DFT results

Task: estimate the r²SCAN result for BaPdP (P2₁3, No. 198).
Answer: formation energy -1.11 eV per atom

Task: estimate the VASP (PBEsol with hybrid band edges) result for WSe2, doped with 10^20.6 cm⁻³ Nb, grown at 1100 °C with anion share 0.5.
Answer: common logarithm of the number of holes per cubic centimeter 20.60, log10 of the solubility limit in cm⁻³ 20.86 and supersaturation Δμ -0.171 eV

Q: What does r2SCAN+rVV10 give for GaZrCl (P4/nmm, No. 129)?
A: The formation energy is -1.06 eV per atom.

Task: estimate the r²SCAN result for SrRh₂Ge₂ (I4/mmm, No. 139).
Answer: mass per unit volume 7.64 g/cc, energy relative to competing phases -110 meV atom⁻¹, E_coh per atom 4.94 eV per atom and Fermi-level density of states 0.27 per eV per atom

Task: estimate the r²SCAN result for a (1 1 1)-oriented surface of A15 Mo₃Ge (Pm3̄n, No. 223).
Answer: specific surface energy 2.86 J/m^2

Q: What does r²SCAN give for Si: silicon with 2 C and 1 H added, and 2 Si removed, in charge state +1, structure b93ee3?
A: The total energy change from the initial state is -0.27 eV.

Q: What does PBEsol give for La2CuGaSi (Cmcm)?
A: The total magnetic moment per atom is 0.00 Bohr magnetons per atom.

Task: estimate the an optimally tuned hybrid (PBE-based, with a spin-orbit correction) result for potassium hexafluoroplatinate (K₂PtF₆) (P3̄m1, No. 164).
Answer: calculated lowest direct band gap minus fundamental band gap from the optimally tuned hybrid 0.01 eV